At the SevenNet-0 (machine-learned potential) level, B2BaCdO5 (space group C2) shows a V/N of 15 Å³/atom. At the optPBE-vdW level, InGa3Te2S2 (space group P3m1) (+3.38% shear strain between [1-100] and [11-20]) shows a strain energy of 2.100 meV atom⁻¹ and a shear stress component of 0.756 GPa. At the rev-vdW-DF2 level, AlZr2 (space group P63/mmc) (fixed Ti2Al cell) (remark: without LO-TO splitting) shows an ω_max(Γ) of 399 cm⁻¹. At the r²SCAN+D3(BJ) level, Nb3MoS8 (space group R3m) (+3% biaxial strain in the (0001) plane, other dimensions held) shows a calculated VBM–CBM gap of 0.0 eV. At the DFT (r2SCAN) level, As2Li4Sr (space group R-3m) shows a calculated minimum direct band gap of 1.965 eV. At the PET-OMat-S (machine-learned potential) level, N4RuW3 (space group P3m1) shows an isotropic shear modulus μ (Hill approximation) of 68.72 GPa, a Young's modulus (Voigt–Reuss–Hill average) of 189.7 GPa, an elastic modulus C11 of 322.6 GPa, an elastic modulus C12 of 181.5 GPa, an elastic modulus C13 of 222.8 GPa and an elastic modulus C33 of 609.9 GPa. According to HSE12+SOC, Al2CuNi (space group P3m1) has a calculated VBM–CBM gap of 0.0 eV. At the hybrid DFT (HSE06) level, AgAuMg2 (space group Fm-3m) shows an average DOS within approximately ±0.2 eV of the Fermi level of 0.238 states/eV per atom and an average vF of 14.43 10⁵ m/s. At the SevenNet-l3i5 (machine-learned potential) level, CdIn2O6Si (space group R-3) shows an isotropic shear modulus μ (Hill approximation) of 65.05 GPa, a Young's modulus (Voigt–Reuss–Hill average) of 169.4 GPa, an elastic modulus C11 of 284.1 GPa, an elastic modulus C12 of 134.6 GPa, an elastic modulus C13 of 63.58 GPa and an elastic modulus C33 of 223.4 GPa. According to r²SCAN+rVV10, AlB4N5 (space group R3m) ((0001) biaxial strain, ε = +0.5%) has a calculated minimum direct band gap of 4.703 eV. According to BEEF-vdW, MoS2Se2Sn (space group P-6m2) (remark: doubtful: it relaxed to a cell whose proportions differ from the given one's by over 8%; without LO-TO splitting) has an ω_max(Γ) of 411 cm⁻¹. At the DFT (PBEsol) level, IrLiPbZr (space group F-43m) (remark: doubtful: two programs disagree under PBEsol) shows a conduction-band effective mass of 2.79 mₑ. According to DFT (PBEsol), K2RbSc3S6 (space group Cm) has a K0 of 52 GPa. At the HISS level, MgS2Te2Zn3 (space group Amm2) shows a calculated minimum direct band gap of 2.308 eV and a directionally averaged hole effective mass (harmonic mean) of 0.369 mₑ. According to HSEsol, Pt3SSe4Te (space group P3m1) ((0001) biaxial strain, ε = -1%) has an average DOS within approximately ±0.2 eV of the Fermi level of 0.106 states/eV per atom. At the DFT (PBEsol) level, Ca4MgTe5 (space group Immm) ((001) biaxial strain, ε = +2%) (remark: without LO-TO splitting) shows an ω_max(Γ) of 212 cm⁻¹.